Calculated properties

With GW (G0W0@PBE), we obtain for wurtzite magnesium telluride (+1.5% biaxial strain in the (0001) plane) a computed minimum direct energy gap of 3.347 eV. When unstrained MgTe (β, wurtzite, P63mc) is measured, the band gap is 3.49 eV (direct).
Calculations on YScAl2N4 (space group P2/m) (-1.5% biaxial strain in the (001) plane) with GW (G0W0@PBE) yield a computed minimum direct energy gap of 1.409 eV.
With GW (G0W0@PBE), we obtain for hexagonal lanthanum oxide (space group P-3m1) a computed minimum direct energy gap of 5.905 eV. Experimentally, La2O3 (C-form, Ia-3) has an optical gap of 5.6 eV (film, onset of strong absorption, UV absorption edge).
Calculations on SnSiO4 (space group R-3m) with HSE06@PBE yield a computed minimum direct energy gap of 3.506 eV.
Calculations on InGa3Se3S (space group P3m1) with PBE0 yield a computed minimum direct energy gap of 2.339 eV.
With DFT (PBE), we obtain for Pb2SnTiO6 (space group Pmm2) a computed minimum direct energy gap of 1.921 eV.
Calculations on Mg3ZnS4 (space group Cmmm) (at 6 GPa) with hybrid DFT (HSE06) yield a computed minimum direct energy gap of 2.680 eV.
With optB88-vdW, we obtain for TaVO5 (space group Pm) (at 1.5 GPa) a computed minimum direct energy gap of 1.369 eV.
Calculations on HfTi3O8 (space group Cmmm) with DFT (PBEsol) yield a computed minimum direct energy gap of 2.097 eV.
Calculations on tetragonal lead titanate (space group P4mm) (+1.5% biaxial strain in the (100) plane, other dimensions held) with GW (G0W0@PBE) yield a computed minimum direct energy gap of 3.943 eV.
Calculations on SnSi3O8 (space group P2/m) with PBE0@PBE yield a computed minimum direct energy gap of 5.730 eV.
With HSE06@PBE, we obtain for PbZn3Se2Te2 (space group Cm) (-2.4% biaxial strain in the (010) plane) a computed minimum direct energy gap of 1.992 eV.
With HSEsol, we obtain for Cd2AsPTe6 (space group Cm) (+1.5% uniaxial strain along [010], other dimensions held) a computed minimum direct energy gap of 0.859 eV.
Calculations on zinc-blende scandium nitride with HSEsol yield a computed minimum direct energy gap of 3.605 eV. In the lab, ScN (rock-salt, Fm-3m) shows a smallest direct gap of 2.1 eV.
Calculations on GeHf2O6 (space group C222) (-2% biaxial strain in the (100) plane) with hybrid DFT (HSE06) yield a computed minimum direct energy gap of 6.000 eV.
With DFT (PBE), we obtain for MoWS4 (space group P-3m1) a computed minimum direct energy gap of 1.540 eV. As measured, Mo0.5W0.5S2 (alloy, P63/mmc) has a smallest direct gap of 1.86 eV (300 K, A exciton transition energy, exciton binding not added).